Ru2Cu3Pt5Al4 [Amm2] | rev-vdW-DF2 (remark: doubtful: it includes the strain energy of another functional's geometry) | energy of mixing from RuCu4Al2 and RuPt4Al2 in the I4mm structure: -118.9 meV/atom